Calculated properties

According to r2SCAN+rVV10//rev-vdW-DF2, the reaction MoO₂Br₂* + Al* → MoO₂Br* + AlBr* on Mo(321) precovered with 5.4 Al per nm² (1.11 nm² cell) (remark: the same calculation in rev-vdW-DF2 missed its lab check on clean surfaces' barriers; it may split as it lands) has an activation barrier from the separately adsorbed reactants of 0.40 eV.
According to ωB97M-V//ωB97X-D3(BJ), the gas-phase dissociation ZrH(iPr)3⁺ (rearranged) → Zr(iPr)3⁺ (rearranged) + H (remark: not checked against measurements) has a dissociation energy at 0 K of 1.17 eV.
According to ωB97M-V/SMD//B3LYP-D4 with no outer waters, the aqueous conversion of [WO(C6H4O2)(C6H5O2)2] (distorted octahedral, singlet, ligand bound by 4 phenolic O and 1 phenolic OH, protonated at coordinated phenolic O and phenolic O) to [WO(C6H4O2)(C6H5O2)2(H2O)] (octahedral, singlet, ligand bound by 4 phenolic O, protonated at phenolic O ×2) (balanced by liquid water; ligand, in any protonation state: catecholate) (remark: not checked against measurements) has a standard Gibbs energy change at 25 °C of 15.7 kJ/mol.
At the r2SCAN meta-GGA level, cleavage on the (100) plane of IrSi (Pnma) (MnP-type structure, axes b < a < c, cut between atomic planes 0.76 Å apart, with Si outermost on both sides) shows a traction (at a rigid opening of 1.05 Å) of 30.8 GPa, a traction (at a rigid opening of 1.4 Å) of 19.0 GPa, a traction (at a rigid opening of 1.9 Å) of 8.25 GPa, a traction (at a rigid opening of 2.6 Å) of 2.68 GPa and a traction (at a rigid opening of 3.6 Å) of 0.66 GPa.
At the HSE06 hybrid DFT level, C on O's site next to Lu on Hf's site in monoclinic HfO2 (P21/c) (charge 0, spin 1/2, on the O site with 3 Hf at a mean 2.08 Å, about C1 symmetry, nucleus: Hf with 7 O at 2.04 to 2.24 Å, 3.14 Å from the atom with the most spin) (remark: the isotropic part lacks core polarization) shows an isotropic ¹⁷⁷Hf hyperfine coupling a of 24.2 MHz and an axial ¹⁷⁷Hf hyperfine coupling b (A∥ = a + 2b) of 1.67 MHz.
According to HISS, beryllium on the gallium site neighboring an arsenic monovacancy in GaAs (net spin 1 μB at charge +1 and 0 μB at charge 0, in a metastable form at charge +1 and 0) (remark: one charge is never the lowest (negative U); one vibration describes it poorly; such barriers missed their lab check, and real ones can be far lower) has a classical capture barrier from the configuration-coordinate curves (hole capture at charge 0) of 0.09 eV.
At the HSE06-D3//r2SCAN+rVV10 level, EtSH adsorbed on bare tetragonal SrTiO3(001), TiO2-ended (coverage 0.83 per nm², intact) (remark: not checked against measurements; the real surface's reconstruction is left out) shows an adsorption energy (negative if bound) of -1.18 eV.
According to B2GP-PLYP-D3(BJ)//ωB97X-D3(BJ), the gas-phase dissociative ionization e⁻ + SbCl2(OSiMe3) → SbCl2 + OSiMe3⁺ (rearranged) + 2 e⁻ (remark: not checked against measurements) has a thermochemical threshold energy at 0 K of 9.87 eV.
At the DFT (PBEsol) level, the band of the Hf-O stretch of OH bonded to Hf (mixed with the motion of the slab's own bonds; the lower in wavenumber of 2 such; one mode per cell) at the reacting site after the step O-H* + O-Hf(OH)3* → (O)2Hf(OH)2* + H2O (earlier: HfCl4 binds at O-H and loses Cl as HCl, then H2O replaces the grafted group's Cl with OH, releasing HCl (three times)) on amorphous SiO2 with 4.1 OH per nm² (1.5 nm² cell) (remark: not checked against measurements; one small patch, and a learned potential made the glass; the product may have lower forms; less sure, as it couples to atoms that were held; rough, from few k-points) shows an infrared intensity (per cell, summed over both in-plane directions) of 77 km/mol.
At the HSE06 on r2SCAN geometries level, a single Rh atom inserted into an amorphous SiCN:H network with 21 at.% H (charge 0, mean over cells) (remark: not checked against measurements; the glass is a bond-switching model; the guest binds to a flaw of the glass in some cells; a saddle is unconfirmed) shows a barrier to migrate 10 Å from its lowest site of 2.72 eV.
At the HSE06 hybrid DFT level, carbon on the nitrogen site neighboring antisite nitrogen on the oxygen sublattice in sinoite (Si₂N₂O) (charge -1, spin 1/2, about C1 symmetry, nucleus: Si with 4 N at 1.62 to 1.77 Å, 4.38 Å from the atom with the most spin) shows a net spin on the atom (in its Voronoi cell) of 0.009 electrons, a net s spin on the atom (in its PAW sphere) of 0.003 electrons, a net p spin on the atom (in its PAW sphere) of 0.005 electrons and a net d spin on the atom (in its PAW sphere) of 0.002 electrons.
At the ωB97M-V/SMD//B3LYP-D4 level, TS2 of aqueous H₂PO₄⁻ etching of the Si-O bond in Si(CH₃)(OH)₂-OSi(OH)₃, a low-k organosilicate glass cluster (3 further explicit waters, etchant at 1 mol/L, associative path; at this point: Si-O breaks and H transfer) shows a Si-O Wiberg bond order (bond to the leaving group) of 0.35, an intrinsic atomic orbital charge on the central Si of 1.77 e and an intrinsic atomic orbital charge on the leaving O of -0.95 e.
According to HSE06 hybrid DFT, magnesium on the aluminum site neighboring an oxygen monovacancy in θ-Al₂O₃ (C2/m) (charge 0, spin 1/2, on the O site with 3 Al at a mean 1.83 Å and the Al site with 6 O at a mean 1.93 Å, about C1 symmetry, nucleus: O with 4 Al at 1.78 to 1.99 Å, 1.78 Å from the atom with the most spin) (remark: this charge is never the stable one) has a principal ¹⁷O hyperfine value (smallest in size) of -14.6 MHz, a principal ¹⁷O hyperfine value (middle in size) of -14.7 MHz, a principal ¹⁷O hyperfine value (largest in size) of -25.0 MHz and a core-polarization part of the isotropic ¹⁷O hyperfine coupling of 2.30 MHz.
At the rev-vdW-DF2 level, an ordered monolayer of the amine C10H6F17N (R-NH2 → RNH2*, R = 1H,1H,2H,2H-perfluorodecyl) on (100) face of bare copper (remark: not checked against measurements; a small difference, which magnifies errors) shows a reaction energy per added molecule (on going from 2.25 to 2.63 per nm², negative if favourable) of -1.5 eV and a reaction energy per added molecule (on going from 2.63 to 3.16 per nm², negative if favourable) of -1.2 eV.
At the PBEsol on r2SCAN+rVV10 geometries level, the 8-formula-unit perovskite SrZrO₃ cell containing 2 Y in place of Sr and 1 vacant Sr site (lowest arrangement found, stress-free, space group Pm, pseudocubic axes a ≤ b ≤ c) (remark: this method missed its lab check) shows an optical permittivity along a of 4.61, an optical permittivity along b of 4.66 and an optical permittivity along c of 4.75.
At the binary-encounter-Bethe (BEB) theory on G0W0 levels//ωB97X-D3(BJ) level, gaseous RhI (name: rhodium monoiodide) (remark: not checked against measurements) shows an electron-impact ionization rate coefficient (Maxwellian electrons, kT = 2 eV) of 1e-15 m³/s, an electron-impact ionization rate coefficient (Maxwellian electrons, kT = 3 eV) of 6.3e-15 m³/s, an electron-impact ionization rate coefficient (Maxwellian electrons, kT = 5 eV) of 3e-14 m³/s and an electron-impact ionization rate coefficient (Maxwellian electrons, kT = 10 eV) of 1.2e-13 m³/s.
At the transition-state theory on RPBE with PBEsol's prefactor level, a lone Cu adatom on stepped Zr(0001) at the B step (triangular microfacet) (remark: the same calculation in r2SCAN+rVV10 missed its lab check on barriers; the program warned about an electronic state; the slab's magnetism may be an artefact; the prefactor is assumed, and may be tenfold off) shows a rate per path of descending the step by exchange (25 °C) of 760000 s⁻¹, a rate per path of descending the step by exchange (100 °C) of 1.5e+07 s⁻¹, a rate per path of descending the step by exchange (250 °C) of 4.2e+08 s⁻¹ and a rate per path of descending the step by exchange (400 °C) of 2.7e+09 s⁻¹.
According to r2SCAN+rVV10, a free-standing ZrO₂ slab (parent phase: monoclinic P21/c, orientation: (111), cation layers: 6) (bare, doped with 1 Sr for Zr and 1 O vacancy per 49 Å² cell, dopants in the middle layers) (remark: not checked against measurements) has a solution energy (taking up rock-salt SrO and giving off monoclinic ZrO2) of 1.377 eV per Sr and a magnitude of the change on doping in the vacuum-level step of 0.31 eV.
At the optB88-vdW//rev-vdW-DF2 level, C₂H₂* on Al/Cu-terminated η2-CuAl(001), Miller indices in the b < c < a setting (remark: the same calculation in rev-vdW-DF2 missed its lab check on binding energies) shows a harmonic free energy of adsorption at 10 Pa (200 °C) of -0.95 eV, a harmonic free energy of adsorption at 10 Pa (300 °C) of -0.70 eV and a harmonic free energy of adsorption at 10 Pa (400 °C) of -0.45 eV.
According to TASK, W on Ga's site with added H near the interface of amorphous Al2O3 on β-Ga2O3(-201) (0.3 Å into the β-Ga2O3 from interface 1) (remark: one site in one model; a metastable level in HSE06; includes a wider rearrangement of the stack; its depth differs with its charge; not checked against measurements) has a transition level above valence band of β-Ga2O3 (-1/-2) of 3.24 eV.
At the r2SCAN meta-GGA level, an O atom (bonded to 2 Ga; to 1 In and 2 Ga without the defect; 3.71 Å from the defect) at an O vacancy holding two H (charge 0; as two H on metals; the missing O was bonded to 2 In and 1 Ga; nearest metals Ga at 1.9 Å, Ga at 2.7 Å, In at 2.9 Å, Ga at 3.2 Å and In at 3.3 Å) in amorphous In-Ga oxide (In:Ga = 1:2) (remark: not checked against measurements; a learned potential made the glass; with the core hole its sign may differ) shows an initial-state O 1s binding-energy shift (relative to its element's mean in the defect-free film) of -0.20 eV and an initial-state O 1s binding-energy shift (relative to the same atom without the defect) of -0.52 eV.
At the HSE06-D3(BJ)//r2SCAN+rVV10 level, the reaction H2 → H* + H* (dissociative adsorption) on clean (101̄0) surface of GaN (0.99 nm² cell) (remark: r2SCAN+rVV10 missed its lab check on barriers) shows an activation barrier (from the adsorbed state) of 0.11 eV, a transition-state energy (relative to the separated reactants) of -0.08 eV, a reverse barrier of 1.44 eV and an overall barrier (largest rise from any state to a later one) of 0.11 eV.
At the r2SCAN+rVV10 level, the etch step *NiI + *I → NiI2(g) (the Ni is an adatom, and takes I from the terrace) on I-covered Ni(111) (1.2 I atoms per nm² on the terrace) (0.83 nm² cell) (remark: the open-shell product is less sure) shows a zero-point correction to the reaction energy (to the separated products) of -0.02 eV.
At the DFT-LDA level, ZrO₂ (polar orthorhombic, No. 29) doped with Ba and Nb on 3.12% and 6.25% of the cation sites respectively (stress-free, one quasi-random Zr29Nb2BaO64 cell, uniform polarization reversal with the polar and spacer layers swapping roles) (remark: the same calculation in r2SCAN+rVV10 missed its lab check; real films switch at far lower fields) shows an intrinsic coercive field from the path's steepest slope (forward) of 9.4 MV/cm and an intrinsic coercive field from the path's steepest slope (backward) of 9.4 MV/cm.
At the RPBE ΔSCF on r2SCAN+rVV10 geometries level, a surface Ru atom (bonded to 9 Ru, and to Hf of the adsorbate; level with the adsorbate-free surface's top heavy atom) beside intact adsorbed HfCp2Cl2 on clean (0001) surface of ruthenium (coverage 0.99 per nm²) (remark: its lab check passed, but had no case like this; partly dissociated, with a bond stretched by over 18%) shows a core-level Ru 3d5/2 binding-energy shift (relative to the substrate's own line) of -0.43 eV.
At the r2SCAN-D4//ωB97X-D3(BJ) level, the gas-phase ion-pair formation e⁻ + W(CO)5(thf) → W(CO)4(thf)⁻ + CO⁺ + e⁻ (thf: tetrahydrofuran) (remark: not checked against measurements) shows a thermochemical threshold energy at 0 K of 14.36 eV.
At the LAK on r2SCAN geometries level, a Zn atom (bonded to 4 O; 3.71 Å from the defect) at interstitial H (charge +1; as a hydroxyl; nearest metals Zn at 2.4 Å, Zn at 2.4 Å, Zn at 2.5 Å, Zn at 2.6 Å and In at 2.8 Å) in amorphous indium zinc oxide with an atomic In:Zn ratio of 1:2 (remark: such values missed their lab check; a learned potential made the glass) shows a quadrupole coupling C_Q of ⁶⁷Zn of -17.2 MHz.
According to DFT (PBEsol), antipolar o-HfO₂ (Pbca) with 6.25% In cation substitution compensated by 1.56% vacancies on the O sublattice (clamped to the polar phase's (001) plane at +2% biaxial strain, in its own lowest orientation, one quasi-random Hf30In2O63 cell) (remark: not checked against measurements) has a shortest edge of the pseudocubic cell of 4.929 Å, a middle edge of the pseudocubic cell of 5.129 Å and a longest edge of the pseudocubic cell of 5.335 Å.
According to r2SCAN+rVV10, the reaction F* + SiMe3* → SiMe3F (ligand's removal by a reducing agent's fragment; following SiMe3F → SiMe3* + F*; the grafted Si is bonded to one Ir of the surface) on clean (111) surface of Ir (1.02 nm² cell) (remark: not checked against measurements; other bonds change too) has a reaction energy (to the separated products) of -0.09 eV, a reaction energy (to the adsorbed products, before desorption) of -0.70 eV and a desorption energy of the gaseous product of 0.61 eV.
At the r2SCAN + T-matrix level, B on Zn's site in zinc-blende ZnSe (F-43m) (charge +1) (remark: not checked against measurements; the defect's scattering is probably a little low; a charged defect's resonance can depend on the cell's size) shows a lowest resonant phonon-scattering frequency (sharp or broad, from the scattering phase shifts) of 3.1 THz.
At the r2SCAN meta-GGA level, boron on the aluminum site neighboring scandium on the aluminum site in AlN (charge +1, Cs symmetry, local vibrational mode: the 2nd highest of 2) shows a share of the mode's kinetic energy (on the defect's B) of 0.58, a share of the mode's kinetic energy (on an N 1.53 Å from the defect's B, the higher in share of 2 such) of 0.12, a share of the mode's kinetic energy (on an N 1.53 Å from the defect's B, the lower in share of 2 such) of 0.11, a share of the mode's kinetic energy (on an N 1.48 Å from the defect's B) of 0.03 and an angle of the motion from the c axis (for the defect's B) of 90 degrees.
At the PBE0-D3(BJ) on r2SCAN+rVV10 geometries level, one Ne atom in TiSi₂O₆ with an amorphous structure (at one cell's lowest site, centred 2.75 Å from the nearest atom of the undisturbed glass, closest contact Ne to O 2.86 Å) (remark: not checked against measurements; a learned potential made the glass; bonds of the glass change; counted from a lower form of the glass) shows a solution energy (from the free gas, negative if bound) of -0.05 eV.